Simulation summary

one-shot HSE06 on r2SCAN+rVV10 orbitals and geometries run on unsupported 6-cation-layer HfO2 (100) slab cleaved from the antipolar Pbca phase, hkl in the 10.0 × 5.2 × 5.0 Å cell setting, O → 2 Cl substitution at a coverage of 1 per 26 Å² on each surface (remark: this method missed its lab check; the k-mesh can miss a band edge) finished: IE from the bulk valence band edge (two-face mean) = 9.80 eV
r2SCAN+rVV10 run on a free-standing (110) film of 3 cation layers cut from cubic (Fm-3m) ZrO2, bare, held to its symmetry (remark: the same calculation in HSE06 missed its lab check; keeps its phase only while its symmetry is held; the k-mesh can miss a band edge) finished: IE from the bulk valence band edge (two-face mean) = 5.60 eV
r2SCAN+rVV10 run on free-standing (010) slab of polar orthorhombic (Pca21) Hf0.5Zr0.5O2 with 4 cation layers, c-axis polarization, alternating hafnium and zirconium planes, H2O uptake of 2 per 27 Å² per side (remark: not checked against measurements; sensitive to the arrangement of H; the k-mesh can miss a band edge) finished: VBM depth below the mean vacuum level of the two faces = 7.02 eV, electron affinity referenced to the mean vacuum level of the two surfaces = 2.41 eV, computed bandgap energy (counting any surface states) = 4.62 eV